| crystal | space group | case | functional | remark | result |
|---|---|---|---|---|---|
| interstitial oxygen near the interface between amorphous Al2O3 and the underlying amorphous InGa3Zn2O8 | - | depth of 6.9 Å in amorphous InGa3Zn2O8 from interface 2, 2 O neighbor(s) in charge state +2, 1 Ga and 2 In neighbor(s) in charge state -2 | r2SCAN | one site in one model; includes a wider rearrangement of the stack; the defect moves or rebonds away from this site; its depth differs with its charge; the same calculation in HSE06 missed its lab check | (0/-2) charge transition level above the a-InGa3Zn2O8 VBM 0.66 eV |
| wurtzite GaN | P63mc | Mo on Ga's site, charge +1, 2 unpaired electrons | PBEsol (partly with r²SCAN force constants) + T-matrix | not checked against measurements; the defect's scattering is probably a little low; a charged defect's resonance can depend on the cell's size; leaves out scattering by the defect's spin or reorientation; from a small supercell, whose images affect the defect strongly | lowest resonance frequency in phonon scattering from the phase shifts, including broad resonances 3.0 THz |
| indium- and lanthanum-codoped wurtzite AlN, with 12.5% and 12.5% of cation sites occupied, respectively | - | stress-free, single Al36In6La6N48 special quasirandom structure, collective polarization reversal through the hexagonal-BN-like intermediate | r2SCAN | not checked against measurements | transition-state energy for polarization switching, relative to the initial polar state 310.7 meV per formula unit; energy offset of the reversed-polarization state from the starting state, without dopant migration 5.8 meV per formula unit; ferroelectric polarization Ps along c, half of the total reversal 2P_s 120.7 μC/cm2 |
| Al(CH3CH(CH2)CH3)Cl adsorbed on Al/Cu-terminated θ-CuAl2(101) | - | - | rev-vdW-DF2 | this method missed its lab check | ΔE_form (ref. Al(s), CH4(g), HCl(g), H2(g)) 0.42 eV |
| β2(2×4) reconstruction of otherwise bare GaAs(001) | - | reaction In(CH3)2* → InCH3* + CH3* (decomposition of an adsorbed fragment; the group's CH3 moves to a surface As atom that is bonded to its site, and its In atom bonds to a surface As atom that is two bonds from its site) at a threefold atom at the trench's edge and the dimer atom that it bears (Ga-CH3 and As-In(CH3)2), A = 2.55 nm² per surface cell | HSE06-D3(BJ)//r²SCAN+rVV10 | not checked against measurements; the surface rearranged as it relaxed | reaction energy for forming the product at the most favorable site found -0.22 eV |
| Al(C2H5)2Cl on the Al/Cu-terminated η2-CuAl(001) surface, with a the longest and b the shortest cell axis | - | - | rev-vdW-DF2 | this method missed its lab check on binding energies | Gibbs adsorption energy within the harmonic approximation at 200 °C and 10 Pa -0.41 eV; Gibbs adsorption energy within the harmonic approximation at 300 °C and 10 Pa -0.13 eV; Gibbs adsorption energy within the harmonic approximation at 400 °C and 10 Pa 0.14 eV |
| shorted FeCAP made of (001)-oriented Pca21 ZrO2 and (111)-oriented, titanium-terminated TiN electrodes | - | 8 cation planes thick, rock-salt TiN strained to fit the film, abrupt single-domain model, polarization counted from cubic fluorite, with 1/2 O added and 1/2 H added for each outermost cation at its top interface, polarized away from the top interface | PBEsol on r²SCAN+rVV10 geometries | not checked against measurements; a band edge is near the Fermi level in r2SCAN+rVV10, so carriers may spill into the film; electrons in the film probably pin an interface's barrier; a band edge is near the Fermi level in r2SCAN+rVV10, so carriers may spill into the film in the reference capacitor; electrons in the film probably pin an interface's barrier in the reference capacitor | n-type Schottky barrier shift at the top interface with respect to the stoichiometric case 0.00 eV |
| 4H-SiC | P63mc | P on C's site next to interstitial C, on the hexagonal site of C, net spin 0 μB at charge +3 and 1 μB at charge +2, in a metastable form at charge +2 | HSE06 | it has rearranged away from the named sites; the pair isn't bound at some charges; such energies were too low in their lab check | vertical emission energy for radiative electron capture at charge state +3 0.85 eV; E_abs for electron photoemission to the conduction band from q = +2 (vertical) 2.25 eV; vertical emission energy for radiative capture of a hole by the defect in charge state +2 0.89 eV; vertical excitation energy from the VBM to the defect level, initial charge state +3 2.29 eV |
| IrAl | Pm-3m | self-supporting film (orientation (110), thickness 5.08 nm), 24-atomic-layer film with current flowing along [001] at 300 K | r2SCAN | not checked against measurements | ballistic conductance normalised to width 24.6 G₀/nm; ballistic electrical conductance divided by cross-section area 0.376 ×10¹⁵ S/m²; bulk-normalized ballistic conductance per area 1.17; bulk-normalized conductivity (CRTA, same τ as bulk) 0.938 |
| clean monoclinic HfO2(-111) surface | - | one impact of a neutral 25 eV Xe atom, normally incident, aimed 0.80 Å from O at depth 1.2 Å and 1.59 Å from Hf at depth 1.2 Å, substrate temperature 0 K, depths relative to the highest substrate atom, negative above it | r²SCAN molecular dynamics | one trajectory, not a mean | potential energy change at 60.2 fs 12.21 eV; potential energy change at 80.1 fs 12.67 eV; potential energy change at 163.8 fs 16.28 eV; potential energy change at 220.8 fs 13.35 eV; potential energy change at 247.8 fs 12.82 eV; potential energy change at 301.6 fs 8.72 eV |
| reaction Rh(EtCp)* + O* → Rh* + cyclo[C(CH2CH3)CH(O)CHCHCH]* on Rh(100) | - | - | harmonic transition-state theory on optB88-vdW//rev-vdW-DF2 | the same calculation in rev-vdW-DF2 missed its lab check on barriers; the saddle is only one stage's, and another may be higher; DFT didn't follow the whole path | log10 of the forward rate constant in s⁻¹ at 200 °C, per site at unit coverages -6.7; log10 of the forward rate constant in s⁻¹ at 300 °C, per site at unit coverages -3.4; log10 of the forward rate constant in s⁻¹ at 400 °C, per site at unit coverages -1.1; log10(k_rev/s⁻¹) at 300 °C, per site at unit coverages 2.7 |
| Ir(111) (clean surface) | - | ordered monolayer of the amine C4H11N (R-NH2 → RNH2*, R = butyl) | optB88-vdW on rev-vdW-DF2 geometries | this kind of calculation missed its lab check | surface coverage that minimizes the energy per molecule (out of 3.93, 4.49 and 5.24) 3.93 molecules/nm² |
| a-In-Zn-O (cation ratio In:Zn = 1:1) | - | O atom (bonded to 2 In and 2 Zn at 1.99 to 2.20 Å), pristine structure from quench run 5 | LAK on r²SCAN geometries | such values missed their lab check; a learned potential made the glass | ¹⁷O NMR quadrupolar coupling parameter C_Q -3.06 MHz |
| outward diffusion of F at the W(100) surface | - | 1.2 F atoms/nm², from its most stable site 2.15 to 4.3 Å deep to that up to 2.15 Å deep | r²SCAN+rVV10 on rescaled rev-vdW-DF2 geometries | not checked against measurements | overall activation energy (no ZPE) 0.06 eV |
| GaP (F-43m) at a substitutional Ge doping level of 3.9×10²⁰ cm⁻³ (P-site dopant fraction x = 1.56%) | - | ordered doping, neutral -43m-symmetry centers, lattice parameters constrained to those of the undoped r2SCAN crystal | r2SCAN | not checked against measurements | mean nearest-neighbour distance of germanium 2.390 Å; deviation of the germanium position from the ideal site 0.00 Å; mean undoped-host bond length at the substitution site 2.361 Å |
| reaction CH3CH(CH3)NCHCHNC(CH3)CH3* + O* → CH3CH(CH3)NCHCNC(CH3)CH3* + OH* on the Ni(111) surface | - | - | optB88-vdW//rev-vdW-DF2 | not checked against measurements | ΔE of reaction with adsorbates at infinite separation 0.02 eV |
| Zn at the coincidence interface of Mo(110) with Ti-terminated TiN(111) | - | one solute atom per 0.98 nm², matched at 14:13 surface cells, rotated by 0.8°, TiN strained by 0.2% and -2.7% | RPBE | the same calculation in r2SCAN missed its lab check; an idealized interface, with no sites tried inside the TiN | Rice-Wang change in work of separation per solute atom, solute on the Mo fracture surface (negative if embrittling) -0.71 eV |
| an extra La atom in amorphous MgSiO3 | - | charge 0, mean over cells' lowest sites | DD-PBE0 on r²SCAN geometries | not checked against measurements; a learned potential made the glass; charge or spin leaves the guest in some cells; an electronic state is unsure; the glass settled further in some cells | dissolution energy with respect to a free La atom -3.36 eV |
| reaction of H3PO4(aq) with the low-k SiOCH model cluster Si(OH)F2-CH3 that cleaves the Si–C bond | - | extra explicit waters: 3, etchant: 1 M, mechanism: associative | PBE0-D3(BJ)/SMD//B3LYP-D4 | this method missed its lab check | ΔG(separated reactants → reactant complex) at 25 °C 13.6 kJ mol⁻¹; first transition-state free energy referenced to the reactants at infinite separation (silicon–oxygen bond formation, 25 °C) 45.6 kJ mol⁻¹; Gibbs free energy of the intermediate (adduct) relative to the separated reactants at 25 °C 38.0 kJ mol⁻¹; Gibbs free energy of TS2 (Si–C bond cleavage with 2 H transfers) relative to the separated reactants at 25 °C 159.8 kJ mol⁻¹; free energy of the product complex with respect to the isolated reactants at 25 °C -46.6 kJ mol⁻¹ |
| a-InGaZnO (In:Ga:Zn = 2:3:1) | - | O atom (bonded to 1 In and 2 Ga; 3.91 Å from the defect) at interstitial H (charge +1; as a hydroxyl; nearest metals Zn at 2.3 Å, Ga at 2.6 Å, In at 2.6 Å, In at 2.7 Å and Ga at 2.9 Å) | r2SCAN | not checked against measurements; a learned potential made the glass; without the cell's charged background, about 0.2 eV higher per unit of positive charge; with the core hole its sign may differ | initial-state O 1s core-level binding energy shift relative to the O average in the defect-free film 0.45 eV; initial-state oxygen 1s core-electron binding energy minus that of the same atom without the defect 0.06 eV |
| zinc blende boron nitride | - | boron-site manganese (MnB) | r²SCAN with HSE06 band edges | this method missed its lab check on levels | ZPL (e⁻ capture at q = +1) 3.50 eV; reorganisation energy λ for electron capture by a centre of charge +1 0.41 eV; mean phonon energy ħω for electron capture at q = +1 131 meV; lower bound on the electron–phonon coupling strength (Huang–Rhys S) for electron capture at defect charge +1 3.1; classical barrier height Eb for radiationless electron capture at defect charge +1 5.90 eV; photoluminescence linewidth at 300 K for recombination of a conduction-band electron with the defect in charge state +1 0.55 eV |
| a-InGaZnO (In:Ga:Zn = 10:1:1) | - | H atom (of a hydroxyl; nearest O at 0.974 and 2.27 Å; its O has In at 2.14 Å (which has 6 O), In at 2.20 Å (5 O), In at 2.39 Å (6 O)) at an O vacancy holding two H (charge +2; as one H on metal and a hydroxyl; the missing O was bonded to 2 In and 1 Ga; nearest metals Ga at 1.8 Å, In at 2.0 Å, In at 2.3 Å, In at 3.2 Å and In at 3.5 Å) | HSE06 on r²SCAN geometries | such values missed their lab check, which had only other elements; a learned potential made the glass | C_Q(²H) 0.272 MHz; electric field gradient asymmetry parameter 0.04 |
| amorphous InGaZnO4 | - | In atom (neighbours O at 2.08, 2.11, 2.12, 2.18 and 2.21 Å; nearest metal Ga at 3.05 Å; 4.46 Å from the defect) at an O vacancy holding one H (charge 0; as H on metal; the missing O was bonded to 1 In, 1 Ga and 1 Zn; nearest metals Ga at 1.9 Å, Zn at 1.9 Å, In at 2.5 Å, Ga at 2.6 Å and In at 2.9 Å) | LAK on r²SCAN geometries | not checked against measurements; a learned potential made the glass; it may ionize in a larger cell; the isotropic part lacks core polarization; this form is never the stable one in HSE06 | isotropic hyperfine parameter a for In-115 92.0 MHz; weakest principal hyperfine coupling to the indium-115 nucleus 89.0 MHz; middle eigenvalue of the In-115 hyperfine matrix (ordered by magnitude) 89.0 MHz; A_max(¹¹⁵In) (hyperfine principal value of largest magnitude) 98.0 MHz |
| hydroxylated α-Al2O3(0001), with 15.3 bridging OH per nm² | - | reaction O-H* + (O)2Ta(NMe2)3* → (O)3Ta(NMe2)2* + HNMe2 (later ligand exchange; following O-H* + Ta(NMe2)5 → O-Ta(NMe2)4* + HNMe2 and then O-H* + O-Ta(NMe2)4* → (O)2Ta(NMe2)3* + HNMe2; the grafted Ta is bonded to two O and one OH of the surface), 1.37 nm² cell | transition-state theory on rev-vdW-DF2//r²SCAN+rVV10 | r2SCAN+rVV10 missed its lab check on barriers; the products lie above the transition state | log10 of the first-order rate constant for barrier crossing in 1/s at 100 °C 8.7; log10 of the first-order rate constant for barrier crossing in 1/s at 200 °C 9.5; log10 of the first-order rate constant for barrier crossing in 1/s at 300 °C 10.0; log10 of the first-order rate constant for barrier crossing in 1/s at 400 °C 10.4 |